Computed values

| Formula | Space group | System | Functional | Remark | Result |
|---|---|---|---|---|---|
| yttrium indium nitride Y₂InN | R3̄m, #166 | - | HSE06 | - | DOS near E_F (about ±0.4 eV) 0.411 states/eV per atom |
| WSTe | F4̄3m, #216 | Cl_{S}, 1 of 16 replaced | LDA | doubtful: the cells may differ in a second way, such as a distortion that only some of them made, so their differences needn't come from the stated change | DOS near E_F (about ±0.4 eV) 0.645 states/eV per atom |
| SnGe6 | R-3m | neutral Ge vacancy (site 5 of 6), 42-atom cell | GFN1-xTB (tight binding) | - | DOS near E_F (about ±0.4 eV) 0.254 states/eV per atom |
| hafnium ruthenium carbide HfRu₃C | Pm3̄m, #221 | neutral V_{Ru}, 40-atom simulation cell | r2SCAN | - | DOS near E_F (about ±0.4 eV) 0.331 states/eV per atom |
| ZrV₄W intermetallic | F4̄3m, #216 | neutral vanadium antisite on the W site, 24-atom simulation cell | r2SCAN | - | DOS near E_F (about ±0.4 eV) 1.400 states/eV per atom |
| Gd₃ScCu₁₆Ga₄ intermetallic | P4̄3m, #215 | - | PBEsol | - | DOS near E_F (about ±0.4 eV) 0.236 states/eV per atom; spin polarization near the Fermi level -2.93 %; largest on-site spin moment 6.785 Bohr magnetons |
| hafnium tantalum platinum sulfide HfTa₂Pt₂S₁₀ | P1̄, #2 | As_{S} (next to 1 Hf and 2 Ta), 1 of 20 replaced | HSE06+D3(BJ) | - | DOS near E_F (about ±0.4 eV) 0.201 states/eV per atom |
| CrPd₃Au₂ intermetallic | C2/m, #12 | Mo_{Cr}, 1 of 6 replaced | PBEsol | not the ground state; doubtful | DOS near E_F (about ±0.4 eV) 0.791 states/eV per atom; spin polarization near the Fermi level 31.57 %; net spin magnetic moment per cell 15.23 Bohr magnetons; largest on-site spin moment 2.907 Bohr magnetons |
| HfIrRhSn intermetallic | I4̄m2, #119 | - | vdW-DF2 | doubtful | DOS near E_F (about ±0.4 eV) 0.477 states/eV per atom |
| barium silver gallium germanide BaAg₂GaGe | P4/nmm, #129 | - | MS-B86bl | - | DOS near E_F (about ±0.4 eV) 0.529 states/eV per atom |
| NbReS₂Te₂ | Imm2, #44 | - | r2SCAN | - | DOS near E_F (about ±0.4 eV) 0.508 states/eV per atom |
| Mg₂FeCo₃ intermetallic | R3̄m, #166 | Zn_{Co}, 1 of 12 replaced | HSE06 | doubtful: the cell isn't fully relaxed | DOS near E_F (about ±0.4 eV) 0.309 states/eV per atom; spin polarization near the Fermi level -9.37 %; net spin magnetic moment per cell 32.21 Bohr magnetons; largest on-site spin moment 3.227 Bohr magnetons |
| chromium nitride Cr₃N₂ | R3̄c, #167 | neutral V_{N}, 40-atom simulation cell | PBEsol | doubtful: the average over energy may be far from the value at the Fermi level itself, and can even change the other way | DOS near E_F (about ±0.4 eV) 1.024 states/eV per atom |
| magnesium ruthenium arsenide MgRuAs | P4/nmm, #129 | neutral V_{Mg}, 24-atom simulation cell | PBEsol | - | DOS near E_F (about ±0.4 eV) 0.426 states/eV per atom |
| TaNbCo3Al3 | P4mm | Au substituting for Co (next to 4 Al, 4 Co and 4 Ta), 1 in 12 | r²SCAN+rVV10 | - | DOS near E_F (about ±0.4 eV) 0.587 states/eV per atom; spin polarization near the Fermi level -8.50 %; net spin magnetic moment per cell 12.77 Bohr magnetons; largest on-site spin moment 1.563 Bohr magnetons |
| ZrAg₅ intermetallic | P4/mmm, #123 | - | HSE06 | - | DOS near E_F (about ±0.4 eV) 0.441 states/eV per atom |
| niobium gallium antimonide Nb₄GaSb₂ | I4/mcm, #140 | - | GAM | - | DOS near E_F (about ±0.4 eV) 0.519 states/eV per atom |
| Hf₃Rh₂NiGa₂Al | Cm, #8 | neutral Nᵢ, 27-atom simulation cell | PBEsol | - | DOS near E_F (about ±0.4 eV) 0.483 states/eV per atom |
| W₅Mo₇ intermetallic | P2/m, #10 | neutral V_{W} (site 3 of 4), 24-atom simulation cell | HSE06 | - | DOS near E_F (about ±0.4 eV) 0.424 states/eV per atom |
| ordered Hf₁.₅Ti₀.₅Pt₉In | I4mm, #107 | - | PBEsol | - | DOS near E_F (about ±0.4 eV) 0.396 states/eV per atom; ΔH_mix relative to Ti₂Pt₉In (P4/mmm) and Hf₂Pt₉In (P4/mmm) 2.887 meV/atom |
| TiSn₃S₅Se₃ | P1, #1 | neutral V_{S} (site 3 of 5), 24-atom simulation cell | HSE06+D3(BJ) | - | DOS near E_F (about ±0.4 eV) 0.105 states/eV per atom |
| La₂RuPd intermetallic | Fm3̄m, #225 | neutral Ru_{La}, 32-atom simulation cell | PBEsol | - | DOS near E_F (about ±0.4 eV) 0.701 states/eV per atom |
| TaWSSe₃ | P3̄m1, #164 | - | r²SCAN+rVV10 | - | DOS near E_F (about ±0.4 eV) 0.322 states/eV per atom |
| platinum germanide Pt₂Ge | P31m, #157 | Cd_{Pt} (10-fold site), 1 of 18 replaced | r2SCAN | - | DOS near E_F (about ±0.4 eV) 0.174 states/eV per atom |